Formula & Case & Functional & Remark & Result \\
\hline
Ge(100)-(2×1):H with one H per dimer atom & etch step (*Ge)2GeF2 + HF(g) + HF(g) → (*Ge)GeF3 + *GeH + HF(g) (HF breaking the Ge-Ge back bond, with a second HF as the proton's relay; once the site has reacted with 1 HF), in-plane cell area of 1.28 nm² & r2SCAN+rVV10 & this method missed its lab check on barriers; a lower path may exist & intrinsic activation barrier (referenced to the adsorbed reactants) 2.14 eV; E(TS) − E(separated reactants) 1.17 eV; E$_a$,rev (from adsorbed products) 1.59 eV \\
clean GaAs(001)-c(4×4)α & reaction PH2C(CH3)3(g) → PHC(CH3)3* + H* (dissociative adsorption; PHC(CH3)3 goes to the Ga atom and H to the As atom) at the two atoms of one dimer (bare Ga and bare As), the dimer is the middle one of its block, 1.28 nm² cell & RPBE//r2SCAN+rVV10 & r2SCAN+rVV10 missed its lab check on barriers & transition-state energy relative to the adsorbed state 1.30 eV; apparent activation energy (TS relative to the separated reactants) 0.98 eV; reverse barrier 0.70 eV \\
Si(100)-(2×1):H, one H per surface dimer atom & reaction Si-H* + CoCp(CO)2 → Si-Co(CO)2* + CpH (ligand exchange on a hydrogen-ended surface), surface supercell of 1.18 nm² & HSE06-D3(BJ)//r2SCAN+rVV10 with a ωB97M-V cluster correction & not checked against measurements; the saddle covers only part of the step & transition-state energy relative to the adsorbed state 1.80 eV; apparent activation energy (TS relative to the separated reactants) 1.33 eV; E$_a$,rev (from adsorbed products) 1.79 eV; overall activation energy, largest rise from any state to a later one, with desorption included 1.80 eV \\
adsorbate-free GaP(110) & etch step *PH + HCl(g) → Cl (on 1 Ga) + *PH-H (HCl splitting its H-Cl bond; once the site has reacted with 1 HCl), cell area 1.25 nm² & rev-vdW-DF2//r2SCAN+rVV10 & not checked against measurements & ΔE‡ relative to the adsorbed state 0.88 eV; energy of the transition state relative to the isolated reactants 0.13 eV; reverse barrier 0.59 eV \\
otherwise H-covered Si(110) & reaction I* + H* → HI(g) (recombinative desorption) at two top atoms that face each other across a trough (Si-I and Ge-H), 1.25 nm² cell & HSE06-D3(BJ)//r2SCAN+rVV10 & r2SCAN+rVV10 missed its lab check on barriers; no saddle was found & activation energy 3.06 eV \\
β-phase Si$_3$N$_4$(0001) at coverages of 6.0 NH$_2$ nm⁻² and 6.0 NH nm⁻² & reaction Si-N-H* + Si2Cl6 → Si-N-Si(SiCl3)Cl2* + HCl (next cycle's ligand exchange; following N-H* + SiCl4 → N-SiCl3* + HCl and then N-SiCl3* + NH3 → N-SiCl2(NH2)* + HCl and then N-SiCl2(NH2)* + NH3 → N-SiCl(NH2)2* + HCl and then N-SiCl(NH2)2* + NH3 → N-Si(NH2)3* + HCl; the grafted Si is bonded to one NH of the surface; SiCl3 = trichlorosilyl), simulation cell of area 1.50 nm² & HSE06-D3(BJ)//r2SCAN+rVV10 with a ωB97M-V cluster correction & r2SCAN+rVV10 missed its lab check on barriers & transition-state energy above the adsorbed reactants 0.47 eV; ΔE‡ relative to separated reactants -0.66 eV; activation barrier for the reverse reaction, starting from the adsorbed products 0.16 eV; overall activation energy (maximum energy increase from any state to any later state, including desorption) 0.64 eV \\
otherwise H-covered diamond(110) & reaction PH3(g) → PH2* + H* (dissociative adsorption) at two bonded surface atoms (bare C and bare C), 1.07 nm² cell & rev-vdW-DF2//r2SCAN+rVV10 & r2SCAN+rVV10 missed its lab check on barriers & transition-state energy relative to the adsorbed state 0.30 eV; apparent activation energy (TS relative to the separated reactants) 0.05 eV; reverse barrier 2.32 eV; overall energy barrier (largest rise from any state to a later one) 0.30 eV \\
bare TiN(100) & reaction Ta(NtBu)(NEt2)3 → Ta(NtBu)(NEt2)2* + NEt2* (dissociative adsorption), 1.16 nm² cell & RPBE//r2SCAN+rVV10 & r2SCAN+rVV10 missed its lab check on barriers; crowded by its periodic images & transition-state energy relative to the adsorbed state 1.22 eV; apparent activation energy (TS relative to the separated reactants) 3.67 eV; reverse barrier 0.89 eV; overall energy barrier (largest rise from any state to a later one) 3.67 eV \\
(101) face of α-cristobalite (SiO$_2$) bearing 4.9 single silanols (≡Si–OH) per square nanometre & reaction O-B(NMe2)2* + H2O → O-B(NMe2)(OH)* + HNMe2 (co-reactant's ligand exchange; following O-H* + B(NMe2)3 → O-B(NMe2)2* + HNMe2; the grafted B is bonded to one O of the surface), simulation cell of area 1.63 nm² & rev-vdW-DF2//r2SCAN+rVV10 & r2SCAN+rVV10 missed its lab check on barriers; a lower path may exist & transition-state energy above the adsorbed reactants 0.80 eV; ΔE‡ relative to separated reactants 0.06 eV; activation barrier for the reverse reaction, starting from the adsorbed products 0.92 eV \\
amorphous SiOₓ with x = 1.75 (modelled as Si40O70) & reaction Si-O + HBr → Si-Br + H-O of one molecule with one Si-O bond, at the bond with the lowest transition state found & rev-vdW-DF2 on r2SCAN+rVV10 geometries & barely checked against measurements; the glass is a bond-switching model; probably about 0.2 eV too low, to judge by coupled cluster on molecules & E$_a$ (from the molecule's lowest state next to the bond) 0.38 eV \\
hydroxyl-covered β-Ga$_2$O$_3$(010) surface bearing 5.8 terminal and 5.8 bridging OH groups nm⁻² & reaction O-SnBr3* + H2O → O-SnBr2(OH)* + HBr (co-reactant's ligand exchange; following O-H* + SnBr4 → O-SnBr3* + HBr; the grafted Sn is bonded to one O and two OH of the surface), surface supercell of 1.37 nm² & HSE06-D3(BJ)//r2SCAN+rVV10 & r2SCAN+rVV10 missed its lab check on barriers; a higher saddle may lie on the way; a lower path may exist; the barrier may be largely the molecule's release from another site; the products lie above the transition state; the saddle covers only part of the step & transition-state energy relative to the adsorbed state 1.18 eV; apparent activation energy (TS relative to the separated reactants) 0.34 eV; overall activation energy, largest rise from any state to a later one, with desorption included 1.68 eV \\
adsorbate-free AlN(10$\bar{1}$0) & etch step CCl4(g) → CCl3 (on 2 Al) + Cl (on 1 Al), where the CCl3 is held only through its Cl, with no bond from its C to the surface (CCl4 breaking its C-Cl bond), in-plane cell area of 0.93 nm² & HSE06-D3(BJ)//r2SCAN+rVV10 & not checked against measurements & intrinsic activation barrier (referenced to the adsorbed reactants) 0.53 eV; E(TS) − E(separated reactants) -0.49 eV \\
pristine Pt(111) surface & reaction B2H6 → H* + B2H5* (dissociative adsorption), surface supercell of 1.07 nm² & r2SCAN+rVV10 & this method missed its lab check on barriers; no saddle was found & activation barrier from the start of the path 0.00 eV \\
amorphous InGaZnO4 & reaction In-O + NH3 → In-NH2 + H-O of one molecule with one In-O bond, at the bond with the lowest transition state found & r2SCAN+rVV10 & barely checked against measurements; a learned potential made the glass; probably about 0.2 eV too low, to judge by coupled cluster on molecules; the search is unsure in glasses with a metal; includes the molecule's move from another atom, where it may react more easily & E$_a$ (from the molecule's lowest state next to the bond) 0.42 eV \\
bare Cu(111) & reaction Ta(NMe2)5 → Ta(NMe2)4* + NMe2* (dissociative adsorption), 0.88 nm² cell & RPBE//r2SCAN+rVV10 & r2SCAN+rVV10 missed its lab check on barriers; crowded by its periodic images & transition-state energy relative to the adsorbed state 2.53 eV; apparent activation energy (TS relative to the separated reactants) 3.31 eV; reverse barrier 1.04 eV; overall energy barrier (largest rise from any state to a later one) 3.31 eV \\
Ge(001) surface with a 2×1 surface unit cell and H termination & reaction Ga(CH3)3(g) + H* → Ga(CH3)2* + CH4(g) (exchange with a surface group; the two bonds swap partners) at a surface Sn atom next to Ge, surface supercell of 2.56 nm² & ωB97M-V//r2SCAN+rVV10 & not checked against measurements & transition-state energy relative to the adsorbed state 1.09 eV; apparent activation energy (TS relative to the separated reactants) 0.52 eV; E$_a$,rev (from adsorbed products) 1.88 eV; overall activation energy, largest rise from any state to a later one, with desorption included 1.09 eV \\
OH-covered wurtzite ZnO(0001) with 5.6 bridging OH groups per nm² & reaction O-SnI3* + H2O → O-SnI2(OH)* + HI (co-reactant's ligand exchange; following O-H* + SnI4 → O-SnI3* + HI; the grafted Sn is bonded to two O of the surface; one surface proton has also moved), surface supercell of 1.08 nm² & RPBE//r2SCAN+rVV10 & r2SCAN+rVV10 missed its lab check on barriers; other bonds change too; the barrier may be largely the molecule's release from another site; the polar slab has an unscreened field; the saddle may be that of another motion & transition-state energy relative to the adsorbed state 2.64 eV; apparent activation energy (TS relative to the separated reactants) 1.98 eV; E$_a$,rev (from adsorbed products) 0.73 eV \\
hydroxylated Al$_2$O$_3$(0001) of the α phase, with 15.3 bridging OH groups per nm² & reaction O-BCl2* + H2O → O-BCl(OH)* + HCl (co-reactant's ligand exchange; following O-H* + BCl3 → O-BCl2* + HCl; the grafted B is bonded to one O of the surface), simulation cell of area 1.37 nm² & RPBE//r2SCAN+rVV10 & r2SCAN+rVV10 missed its lab check on barriers; a lower path may exist & transition-state energy above the adsorbed reactants 0.64 eV; ΔE‡ relative to separated reactants 0.38 eV; activation barrier for the reverse reaction, starting from the adsorbed products 0.96 eV; overall activation energy (maximum energy increase from any state to any later state, including desorption) 0.64 eV \\
amorphous La2O3 & reaction La-O + H2O → La-OH + H-O of one molecule with one La-O bond, at one 2.45 Å bond picked for a low transition state, with the attacked La bonded to 6 O, and the leaving O to 4 La at angles of 91°, 102° and 152° to the bond & r2SCAN on r2SCAN+rVV10 geometries & barely checked against measurements; a learned potential made the glass; other bonds change too; probably about 0.2 eV too low, to judge by coupled cluster on molecules; the search is unsure in glasses with a metal; next to no barrier is left with zero-point energy; the attacked bond doesn't fully break & E$_a$ (from the molecule's lowest state next to the bond) 0.04 eV \\
SiN:H (Si-rich, amorphous, H content 13 at.%, model Si$_{52}$N$_{56}$H$_{16}$) & reaction Si-H + H2 → Si-H + H2 of one molecule with one Si-H bond, for the bond with the lowest-energy transition state found & PBE0-D3(BJ) on r2SCAN+rVV10 geometries & barely checked against measurements; the glass is a bond-switching model; probably about 0.2 eV too low, to judge by coupled cluster on molecules & E$_a$ (from the molecule's lowest state next to the bond) 1.92 eV \\
β-ZrF$_4$(100) with one added ZrF$_4$ unit & ligand transfer F* + SOCl2 → Cl* + SOFCl, which hands Cl to the added Zr atom (originally bonded to 6 F), cell area 1.54 nm² & ωB97M-V//r2SCAN+rVV10 & r2SCAN+rVV10 missed its lab check on barriers; a higher saddle may lie on the way; the barrier may be largely the molecule's release from another site & ΔE‡ relative to the adsorbed state 1.38 eV; energy of the transition state relative to the isolated reactants 0.27 eV; reverse activation barrier relative to the adsorbed products 0.51 eV; overall energy barrier, desorption included (largest energy rise from any state to any later state) 1.38 eV \\
a-Si$_2$N$_2$O with coverages of 1.7 nm⁻² for NH$_2$, 3.4 nm⁻² for OH and 3.4 nm⁻² for NH & etch step (*NH)2(*O)SiF + HF(g) → (*NH)2SiF2 + *OH (HF breaking the Si-O back bond, with a neighbouring group of the surface as the proton's relay), reactant geometry at the Si center: r(Si-F) = 1.59 Å, r(Si-O) = 1.64 Å, r(Si-N) = 1.69, 1.71 Å, the 1.64 Å bond dissociates, in-plane cell area 1.18 nm² & rev-vdW-DF2//r2SCAN+rVV10 & r2SCAN+rVV10 missed its lab check on barriers; its edge-sharing tetrahedra may be unusually reactive; one patch of a glass that a learned potential made; one site of one small amorphous model; the surface is metastable, as it has a lower form & intrinsic activation barrier (referenced to the adsorbed reactants) 1.59 eV; E(TS) − E(separated reactants) 0.67 eV; reverse barrier 1.30 eV; overall energy barrier (largest rise from any state to a later one) 1.59 eV \\
sixfold-coordinated site on ScF$_3$(100) & ligand transfer F* + SiCl4 → Cl* + SiFCl3, which hands Cl to a top Sc atom (originally bonded to 6 F), cell area 1.62 nm² & r2SCAN+rVV10 & this method missed its lab check on barriers & ΔE‡ relative to the adsorbed state 0.30 eV; energy of the transition state relative to the isolated reactants -0.37 eV; reverse activation barrier relative to the adsorbed products 0.79 eV \\
otherwise bare In$_{0.5}$Ga$_{0.5}$As(110) & reaction H* + H* → H2(g) (recombinative desorption) at two bonded surface atoms (Ga-H and As-H), surface supercell of 1.46 nm² & HSE06-D3(BJ)//r2SCAN+rVV10 & r2SCAN+rVV10 missed its lab check on barriers; a higher saddle may lie on the way; one random arrangement of the alloy & activation energy 1.39 eV; E$_a$,rev (from adsorbed products) 1.36 eV \\
InAs(001)-β2(2×4), clean & reaction H2(g) → H* + H* (dissociative adsorption) at the two atoms of one dimer (bare As and bare As), top-layer dimer, 2.96 nm² cell & r2SCAN+rVV10 & this method missed its lab check on barriers & transition-state energy relative to the adsorbed state 2.30 eV; apparent activation energy (TS relative to the separated reactants) 2.21 eV; reverse barrier 1.44 eV; overall energy barrier (largest rise from any state to a later one) 2.30 eV \\
InSb(110) surface without adsorbates & reaction PH2C(CH3)3(g) → PHC(CH3)3* + H* (dissociative adsorption; PHC(CH3)3 goes to the In atom and H to the Sb atom) at two bonded surface atoms (bare In and bare Sb), surface supercell of 1.80 nm² & rev-vdW-DF2//r2SCAN+rVV10 & r2SCAN+rVV10 missed its lab check on barriers & transition-state energy relative to the adsorbed state 1.54 eV; apparent activation energy (TS relative to the separated reactants) 0.67 eV; reverse barrier 0.87 eV \\
Au(111) with 0.9×10¹⁴ F/cm² on its terrace & etch step *AuF + *F → AuF2(g) (the Au is an adatom, and takes F from the terrace), cell area 1.16 nm² & RPBE//r2SCAN+rVV10 & not checked against measurements & activation energy 0.26 eV; reverse activation barrier relative to the adsorbed products 0.72 eV \\
amorphous CaMgSi2O6 & reaction Si-O + HF → Si-F + H-O of one molecule with one Si-O bond, at one 1.67 Å bond picked as typical, with the attacked Si bonded to 4 O, and the leaving O to 2 Si and 1 Ca at angles of 88° and 111° to the bond & rev-vdW-DF2 on r2SCAN+rVV10 geometries & barely checked against measurements; a learned potential made the glass; other bonds change too; probably about 0.2 eV too low, to judge by coupled cluster on molecules; the search is unsure in glasses with a metal; includes the molecule's move from another atom, where it may react more easily & E$_a$ (from the molecule's lowest state next to the bond) 1.07 eV \\
bare Al(111) & reaction SiH3(NiPr2) → SiH3* + NiPr2* (dissociative adsorption), 1.10 nm² cell & RPBE//r2SCAN+rVV10 & r2SCAN+rVV10 missed its lab check on barriers; a higher saddle may lie on the way; a lower path may exist & transition-state energy relative to the adsorbed state 1.31 eV; apparent activation energy (TS relative to the separated reactants) 1.49 eV; reverse barrier 0.21 eV; overall energy barrier (largest rise from any state to a later one) 1.49 eV \\
(0001) LaF$_3$ surface & ligand transfer F* + HfCl4 → Cl* + HfFCl3, which hands Cl to a top La atom (originally bonded to 9 F), cell area 1.33 nm² & rev-vdW-DF2//r2SCAN+rVV10 & r2SCAN+rVV10 missed its lab check on barriers; a higher saddle may lie on the way; a lower path may exist & ΔE‡ relative to the adsorbed state 0.48 eV; energy of the transition state relative to the isolated reactants -1.05 eV; reverse activation barrier relative to the adsorbed products 0.64 eV; overall energy barrier, desorption included (largest energy rise from any state to any later state) 1.38 eV \\
Y$_2$Si$_2$O$_7$ glass & reaction Si-O + HF → Si-F + H-O of one molecule with one Si-O bond, one scissile bond (1.57 Å, chosen for a low TS), attacked Si center bound to 4 O, leaving-group O to 1 Si and 2 Y at 125° and 140° to the scissile bond & r2SCAN on r2SCAN+rVV10 geometries & barely checked against measurements; a learned potential made the glass; other bonds change too; probably about 0.2 eV too low, to judge by coupled cluster on molecules; the search is unsure in glasses with a metal; the highest of 2 saddles; includes the molecule's move from another atom, where it may react more easily; the attacked bond doesn't fully break & E$_a$ (from the molecule's lowest state next to the bond) 0.23 eV \\
adsorbate-free MgO(100) & ligand transfer O* + TiF4 → O-TiF3* + F*, which hands F to a top Mg atom (originally bonded to 5 O), cell area 1.41 nm² & RPBE//r2SCAN+rVV10 & not checked against measurements; a higher saddle may lie on the way; the saddle may be that of another motion & ΔE‡ relative to the adsorbed state 1.58 eV; energy of the transition state relative to the isolated reactants 0.76 eV; reverse barrier 0.01 eV \\